Computed values

DFT-r2SCAN run on CsBaBiTeO6 (P4/nmm) finished: ΔEf = -1.8 eV atom⁻¹
DFT-r2SCAN run on Ru2Pt (R-3m) finished: ΔEf = 0.0 eV atom⁻¹